{"compound": "intermetallic La2Rh2Au(100) surface", "space_group": "#127", "system": "film thickness 11.1 Å", "method": "GGA-PBEsol", "vacuum work function [eV]": 3.03}